With rev-vdW-DF2, we obtain for the reaction TaCp(CO)4(g) + 4 SiH3Cl(g) → TaSi2(s) + 2 SiH2Cl2(g) + 5/2 C2H4(g) + 4 CO(g) + 3/2 H2(g) (remark: this method missed its lab check, putting depositions too far uphill) a ΔE_elec of reaction of 1.97 eV, a reaction free energy ΔG(T = 200 °C, pi = 1 bar for each gas) of -1.35 eV, a reaction free energy ΔG(T = 300 °C, pi = 1 bar for each gas) of -2.04 eV and a reaction free energy ΔG(T = 400 °C, pi = 1 bar for each gas) of -2.72 eV.
Calculations on the reaction Nb(CH3O)5(g) + 2 SiH2Cl2(g) → NbSi2(s) + 5 HCHO(g) + 5/2 H2(g) + 4 HCl(g) with r2SCAN+rVV10//rev-vdW-DF2 (remark: this method missed its lab check, putting depositions too far uphill) yield a ΔE_elec of reaction of 11.39 eV, a reaction free energy ΔG(T = 200 °C, pi = 1 bar for each gas) of 5.05 eV, a reaction free energy ΔG(T = 300 °C, pi = 1 bar for each gas) of 3.95 eV and a reaction free energy ΔG(T = 400 °C, pi = 1 bar for each gas) of 2.85 eV.
Calculations on the reaction 7/6 Al(CH3)3(g) + TiI4(g) → TiAl(s) + 1/6 AlI3(g) + 7/2 CH3I(g) with optB88-vdW//rev-vdW-DF2 (remark: this method missed its lab check, putting depositions too far uphill) yield a ΔE_elec of reaction of 3.50 eV, a reaction free energy ΔG(T = 200 °C, pi = 1 bar for each gas) of 2.90 eV, a reaction free energy ΔG(T = 300 °C, pi = 1 bar for each gas) of 2.78 eV and a reaction free energy ΔG(T = 400 °C, pi = 1 bar for each gas) of 2.65 eV.
Calculations on the reaction Ir(CH2CHCH2)3(g) + 51/4 O2(g) → Ir(s) + 9 CO2(g) + 15/2 H2O(g) with rev-vdW-DF2 (remark: this method missed its lab check, putting depositions too far uphill) yield a ΔE_elec of reaction of -54.75 eV, a reaction free energy ΔG(T = 200 °C, pi = 1 bar for each gas) of -56.00 eV, a reaction free energy ΔG(T = 300 °C, pi = 1 bar for each gas) of -56.34 eV and a reaction free energy ΔG(T = 400 °C, pi = 1 bar for each gas) of -56.68 eV.
With RPBE//rev-vdW-DF2, we obtain for the reaction 4 CoAl(s) + Co(iPr-amd)2(g) → 4 AlN(s) + 5 Co(s) + 15/2 C(s) + 17/2 CH4(g) (iPr-amd: N,N'-diisopropylacetamidinate) (remark: this method missed its lab check, putting depositions too far uphill) a ΔE_elec of reaction of -10.82 eV, a reaction free energy ΔG(T = 200 °C, pi = 1 bar for each gas) of -15.99 eV, a reaction free energy ΔG(T = 300 °C, pi = 1 bar for each gas) of -16.90 eV and a reaction free energy ΔG(T = 400 °C, pi = 1 bar for each gas) of -17.79 eV.
With r2SCAN+rVV10//rev-vdW-DF2, we obtain for the reaction Ru(cod)(CO)3(g) + 19 N2O(g) → Ru(s) + 11 CO2(g) + 6 H2(g) + 19 N2(g) (cod: 1,5-cyclooctadiene) (remark: this method missed its lab check, putting depositions too far uphill) a ΔE_elec of reaction of -45.13 eV, a reaction free energy ΔG(T = 200 °C, pi = 1 bar for each gas) of -57.72 eV, a reaction free energy ΔG(T = 300 °C, pi = 1 bar for each gas) of -59.94 eV and a reaction free energy ΔG(T = 400 °C, pi = 1 bar for each gas) of -62.20 eV.
With r2SCAN+rVV10//rev-vdW-DF2, we obtain for the reaction MoCl5(g) + 2 SiHCl3(g) + 9/2 H2(g) → MoSi2(s) + 11 HCl(g) (remark: this method missed its lab check, putting depositions too far uphill) a ΔE_elec of reaction of 4.00 eV, a reaction free energy ΔG(T = 200 °C, pi = 1 bar for each gas) of 1.72 eV, a reaction free energy ΔG(T = 300 °C, pi = 1 bar for each gas) of 1.24 eV and a reaction free energy ΔG(T = 400 °C, pi = 1 bar for each gas) of 0.78 eV.
With RPBE//rev-vdW-DF2, we obtain for the reaction 31 Ni(CH2CHCH2)Cp(g) + 6 Si2Cl6(g) + 18 H2(g) → Ni31Si12(s) + 31 CpH(g) + 31 CH2CCH2(g) + 36 HCl(g) (remark: this method missed its lab check, putting depositions too far uphill) a ΔE_elec of reaction of 26.24 eV, a reaction free energy ΔG(T = 200 °C, pi = 1 bar for each gas) of -10.11 eV, a reaction free energy ΔG(T = 300 °C, pi = 1 bar for each gas) of -17.08 eV and a reaction free energy ΔG(T = 400 °C, pi = 1 bar for each gas) of -23.89 eV.
Calculations on the reaction W(C6H6)2(g) + 5 SiH2Cl2(g) → WSi2(s) + 3 SiCl2(g) + 6 C2H2(g) + 3 H2(g) + 4 HCl(g) with optB88-vdW//rev-vdW-DF2 (remark: this method missed its lab check, putting depositions too far uphill) yield a ΔE_elec of reaction of 17.93 eV, a reaction free energy ΔG(T = 200 °C, pi = 1 bar for each gas) of 9.81 eV, a reaction free energy ΔG(T = 300 °C, pi = 1 bar for each gas) of 8.30 eV and a reaction free energy ΔG(T = 400 °C, pi = 1 bar for each gas) of 6.77 eV.
Calculations on the reaction 3 Mo(PF3)6(g) + SiH4(g) → Mo3Si(s) + 18 PF3(g) + 2 H2(g) with RPBE//rev-vdW-DF2 (remark: this method missed its lab check, putting depositions too far uphill) yield a ΔE_elec of reaction of 4.29 eV, a reaction free energy ΔG(T = 200 °C, pi = 1 bar for each gas) of -9.40 eV, a reaction free energy ΔG(T = 300 °C, pi = 1 bar for each gas) of -11.97 eV and a reaction free energy ΔG(T = 400 °C, pi = 1 bar for each gas) of -14.49 eV.
With RPBE//rev-vdW-DF2, we obtain for Ni(CO)4(g) + 2/3 Si3H8(g) → NiSi2(s) + 4 CO(g) + 8/3 H2(g) (remark: this method missed its lab check, putting depositions too far uphill) a ΔE_elec of reaction of 1.56 eV, a reaction free energy ΔG(T = 200 °C, pi = 1 bar for each gas) of -1.56 eV, a reaction free energy ΔG(T = 300 °C, pi = 1 bar for each gas) of -2.15 eV and a reaction free energy ΔG(T = 400 °C, pi = 1 bar for each gas) of -2.73 eV.
With RPBE//rev-vdW-DF2, we obtain for the reaction MoO2Br2(g) + 3/2 HCHO(g) → Mo(s) + 3/2 CO2(g) + 2 HBr(g) + 1/2 H2O(g) (remark: this method missed its lab check, putting depositions too far uphill) a ΔE_elec of reaction of 0.35 eV, a reaction free energy ΔG(T = 200 °C, pi = 1 bar for each gas) of -0.50 eV, a reaction free energy ΔG(T = 300 °C, pi = 1 bar for each gas) of -0.66 eV and a reaction free energy ΔG(T = 400 °C, pi = 1 bar for each gas) of -0.81 eV.
Calculations on the reaction 1/2 [RhCl3]2(g) + 3/2 HCOOH(g) → Rh(s) + 3/2 CO2(g) + 3 HCl(g) with rev-vdW-DF2 (remark: this method missed its lab check, putting depositions too far uphill) yield a ΔE_elec of reaction of -1.68 eV, a reaction free energy ΔG(T = 200 °C, pi = 1 bar for each gas) of -3.36 eV, a reaction free energy ΔG(T = 300 °C, pi = 1 bar for each gas) of -3.65 eV and a reaction free energy ΔG(T = 400 °C, pi = 1 bar for each gas) of -3.94 eV.
With RPBE//rev-vdW-DF2, we obtain for the reaction 5 Al(C2H5)3(g) + TaF5(g) → Ta(s) + 5 Al(C2H5)2F(g) + 5/2 C2H4(g) + 5/2 C2H6(g) (remark: this method missed its lab check, putting depositions too far uphill) a ΔE_elec of reaction of -1.74 eV, a reaction free energy ΔG(T = 200 °C, pi = 1 bar for each gas) of -4.54 eV, a reaction free energy ΔG(T = 300 °C, pi = 1 bar for each gas) of -5.11 eV and a reaction free energy ΔG(T = 400 °C, pi = 1 bar for each gas) of -5.66 eV.
Calculations on the reaction WOCl4(g) → W(s) + 2 Cl2(g) + 1/2 O2(g) with r2SCAN+rVV10//rev-vdW-DF2 (remark: this method missed its lab check, putting depositions too far uphill) yield a ΔE_elec of reaction of 7.54 eV, a reaction free energy ΔG(T = 200 °C, pi = 1 bar for each gas) of 6.55 eV, a reaction free energy ΔG(T = 300 °C, pi = 1 bar for each gas) of 6.36 eV and a reaction free energy ΔG(T = 400 °C, pi = 1 bar for each gas) of 6.17 eV.
Calculations on the reaction 11/4 IrSi(s) + Ir(CH2CHCH2)(CO)3(g) → 5/4 Ir3Si(s) + 3/2 SiO2(s) + 19/4 C(s) + 5/4 CH4(g) with RPBE//rev-vdW-DF2 (remark: this method missed its lab check, putting depositions too far uphill) yield a ΔE_elec of reaction of -6.67 eV, a reaction free energy ΔG(T = 200 °C, pi = 1 bar for each gas) of -5.85 eV, a reaction free energy ΔG(T = 300 °C, pi = 1 bar for each gas) of -5.70 eV and a reaction free energy ΔG(T = 400 °C, pi = 1 bar for each gas) of -5.53 eV.
With rev-vdW-DF2, we obtain for the reaction [RuF5]2(g) + 14 SiH2Cl2(g) → Ru2Si3(s) + 5 SiCl2F2(g) + 6 SiHCl3(g) + 11 H2(g) (remark: this method missed its lab check, putting depositions too far uphill) a ΔE_elec of reaction of -23.46 eV, a reaction free energy ΔG(T = 200 °C, pi = 1 bar for each gas) of -26.92 eV, a reaction free energy ΔG(T = 300 °C, pi = 1 bar for each gas) of -27.54 eV and a reaction free energy ΔG(T = 400 °C, pi = 1 bar for each gas) of -28.19 eV.
Calculations on the reaction IrH(PF3)4(g) + Al(C2H5)3(g) → IrAl(s) + 4 PF3(g) + 3 C2H4(g) + 2 H2(g) with rev-vdW-DF2 (remark: this method missed its lab check, putting depositions too far uphill) yield a ΔE_elec of reaction of 2.80 eV, a reaction free energy ΔG(T = 200 °C, pi = 1 bar for each gas) of -2.59 eV, a reaction free energy ΔG(T = 300 °C, pi = 1 bar for each gas) of -3.56 eV and a reaction free energy ΔG(T = 400 °C, pi = 1 bar for each gas) of -4.52 eV.
With r2SCAN+rVV10//rev-vdW-DF2, we obtain for the reaction Rh(C2H4)2Cp(g) + 2 Al(C2H5)3(g) → RhAl(s) + Al(C2H5)2Cp(g) + 5 C2H4(g) + C2H6(g) + H2(g) (remark: this method missed its lab check, putting depositions too far uphill) a ΔE_elec of reaction of -0.04 eV, a reaction free energy ΔG(T = 200 °C, pi = 1 bar for each gas) of -3.61 eV, a reaction free energy ΔG(T = 300 °C, pi = 1 bar for each gas) of -4.27 eV and a reaction free energy ΔG(T = 400 °C, pi = 1 bar for each gas) of -4.91 eV.
Calculations on the reaction Ru(CO)5(g) + 6 AlH3(N(CH3)3)(g) → RuAl6(s) + 6 N(CH3)3(g) + 5 CO(g) + 9 H2(g) with optB88-vdW//rev-vdW-DF2 (remark: this method missed its lab check, putting depositions too far uphill) yield a ΔE_elec of reaction of 2.34 eV, a reaction free energy ΔG(T = 200 °C, pi = 1 bar for each gas) of -5.98 eV, a reaction free energy ΔG(T = 300 °C, pi = 1 bar for each gas) of -7.58 eV and a reaction free energy ΔG(T = 400 °C, pi = 1 bar for each gas) of -9.18 eV.
With optB88-vdW//rev-vdW-DF2, we obtain for the reaction Co(iPr-dad)2(g) + SiH3CH3(g) → CoSi(s) + 2 CH3CH(CH3)NCCHNC(CH3)CH3(g) + 1/2 C2H4(g) + 4 H2(g) (iPr-dad: 1,4-diisopropyl-1,4-diazabutadiene) (remark: this method missed its lab check, putting depositions too far uphill) a ΔE_elec of reaction of 3.58 eV, a reaction free energy ΔG(T = 200 °C, pi = 1 bar for each gas) of -0.28 eV, a reaction free energy ΔG(T = 300 °C, pi = 1 bar for each gas) of -0.94 eV and a reaction free energy ΔG(T = 400 °C, pi = 1 bar for each gas) of -1.61 eV.
With r2SCAN+rVV10//rev-vdW-DF2, we obtain for the reaction Co(tmeda)Cl2(g) + 3 SiH2Cl2(g) → CoSi2(s) + tmeda(g) + SiCl2(g) + 6 HCl(g) (tmeda: tetramethylethylenediamine) (remark: this method missed its lab check, putting depositions too far uphill) a ΔE_elec of reaction of 4.93 eV, a reaction free energy ΔG(T = 200 °C, pi = 1 bar for each gas) of 2.27 eV, a reaction free energy ΔG(T = 300 °C, pi = 1 bar for each gas) of 1.77 eV and a reaction free energy ΔG(T = 400 °C, pi = 1 bar for each gas) of 1.27 eV.
With r2SCAN+rVV10//rev-vdW-DF2, we obtain for the reaction Ru(tmm)(CO)3(g) + 2 SiH3Cl(g) → RuSi(s) + SiCl2(g) + 2 C2H4(g) + 3 CO(g) + 2 H2(g) (tmm: trimethylenemethane) (remark: this method missed its lab check, putting depositions too far uphill) a ΔE_elec of reaction of 3.07 eV, a reaction free energy ΔG(T = 200 °C, pi = 1 bar for each gas) of -0.54 eV, a reaction free energy ΔG(T = 300 °C, pi = 1 bar for each gas) of -1.24 eV and a reaction free energy ΔG(T = 400 °C, pi = 1 bar for each gas) of -1.94 eV.
Calculations on the reaction 20 NiSi2(s) + Ni(iPr-dad)2(g) → Si3N4(s) + 21 NiSi(s) + 16 SiC(s) + 16 H2(g) (iPr-dad: 1,4-diisopropyl-1,4-diazabutadiene) with RPBE//rev-vdW-DF2 (remark: this method missed its lab check, putting depositions too far uphill) yield a ΔE_elec of reaction of -8.10 eV, a reaction free energy ΔG(T = 200 °C, pi = 1 bar for each gas) of -18.71 eV, a reaction free energy ΔG(T = 300 °C, pi = 1 bar for each gas) of -20.17 eV and a reaction free energy ΔG(T = 400 °C, pi = 1 bar for each gas) of -21.67 eV.
With rev-vdW-DF2, we obtain for the reaction 3 Rh(Me-amd)(CO)2(g) + 4 SiH3CH3(g) → Rh3Si4(s) + 3 HMe-amd(g) + 2 C2H4(g) + 6 CO(g) + 13/2 H2(g) (HMe-amd: N,N'-dimethylacetamidine, Me-amd: N,N'-dimethylacetamidinate) (remark: this method missed its lab check, putting depositions too far uphill) a ΔE_elec of reaction of 0.76 eV, a reaction free energy ΔG(T = 200 °C, pi = 1 bar for each gas) of -5.85 eV, a reaction free energy ΔG(T = 300 °C, pi = 1 bar for each gas) of -7.10 eV and a reaction free energy ΔG(T = 400 °C, pi = 1 bar for each gas) of -8.34 eV.
Calculations on the reaction 2 Al(C2H5)3(g) + 1/2 [Cu(Me-amd)]2(g) → CuAl2(s) + CH3CHNCH3(g) + 6 C2H4(g) + HCN(g) + 7/2 H2(g) (Me-amd: N,N'-dimethylacetamidinate) with rev-vdW-DF2 (remark: this method missed its lab check, putting depositions too far uphill) yield a ΔE_elec of reaction of 6.24 eV, a reaction free energy ΔG(T = 200 °C, pi = 1 bar for each gas) of -0.60 eV, a reaction free energy ΔG(T = 300 °C, pi = 1 bar for each gas) of -1.80 eV and a reaction free energy ΔG(T = 400 °C, pi = 1 bar for each gas) of -2.99 eV.
Calculations on the reaction 2 RhAl(s) + RhF6(g) → 2 AlF3(s) + 3 Rh(s) with rev-vdW-DF2 (remark: this method missed its lab check, putting depositions too far uphill) yield a ΔE_elec of reaction of -16.15 eV, a reaction free energy ΔG(T = 200 °C, pi = 1 bar for each gas) of -14.95 eV, a reaction free energy ΔG(T = 300 °C, pi = 1 bar for each gas) of -14.73 eV and a reaction free energy ΔG(T = 400 °C, pi = 1 bar for each gas) of -14.50 eV.
Calculations on the reaction 9/4 MoSi2(s) + Mo(PF3)6(g) → 11/4 MoP2(s) + 1/2 MoP(s) + 9/2 SiF4(g) with r2SCAN+rVV10//rev-vdW-DF2 (remark: this method missed its lab check, putting depositions too far uphill) yield a ΔE_elec of reaction of -14.27 eV, a reaction free energy ΔG(T = 200 °C, pi = 1 bar for each gas) of -16.73 eV, a reaction free energy ΔG(T = 300 °C, pi = 1 bar for each gas) of -17.19 eV and a reaction free energy ΔG(T = 400 °C, pi = 1 bar for each gas) of -17.65 eV.
With rev-vdW-DF2, we obtain for the reaction (CH3)2NNH2(g) → N2(g) + 2 CH4(g) (remark: not checked against measurements) a ΔE_elec of reaction of -1.71 eV, a reaction free energy ΔG(T = 200 °C, pi = 1 bar for each gas) of -3.26 eV, a reaction free energy ΔG(T = 300 °C, pi = 1 bar for each gas) of -3.54 eV and a reaction free energy ΔG(T = 400 °C, pi = 1 bar for each gas) of -3.81 eV.
Calculations on the reaction 2/3 AlH3(N(CH3)3)(g) + 1/2 [CoCl2]2(g) → Co(s) + 2/3 AlCl3(g) + 2/3 N(CH3)3(g) + H2(g) with r2SCAN+rVV10//rev-vdW-DF2 (remark: this method missed its lab check, putting depositions too far uphill) yield a ΔE_elec of reaction of -2.26 eV, a reaction free energy ΔG(T = 200 °C, pi = 1 bar for each gas) of -2.83 eV, a reaction free energy ΔG(T = 300 °C, pi = 1 bar for each gas) of -2.94 eV and a reaction free energy ΔG(T = 400 °C, pi = 1 bar for each gas) of -3.05 eV.
Calculations on the reaction Ni(Me-amd)2(g) + 3 SiH2I2(g) → NiSi(s) + 2 CH3NC(CH3)NCH2(g) + 2 SiHI3(g) + 3 H2(g) (Me-amd: N,N'-dimethylacetamidinate) with rev-vdW-DF2 (remark: this method missed its lab check, putting depositions too far uphill) yield a ΔE_elec of reaction of 0.60 eV, a reaction free energy ΔG(T = 200 °C, pi = 1 bar for each gas) of -1.51 eV, a reaction free energy ΔG(T = 300 °C, pi = 1 bar for each gas) of -1.87 eV and a reaction free energy ΔG(T = 400 °C, pi = 1 bar for each gas) of -2.24 eV.
Calculations on the reaction 5 [AlH(CH3)2]2(g) + TiI4(g) → TiAl2(s) + 4 Al(CH3)3(g) + 4 Al(CH3)2I(g) + 5 H2(g) with RPBE//rev-vdW-DF2 (remark: this method missed its lab check, putting depositions too far uphill) yield a ΔE_elec of reaction of 1.55 eV, a reaction free energy ΔG(T = 200 °C, pi = 1 bar for each gas) of -3.65 eV, a reaction free energy ΔG(T = 300 °C, pi = 1 bar for each gas) of -4.65 eV and a reaction free energy ΔG(T = 400 °C, pi = 1 bar for each gas) of -5.66 eV.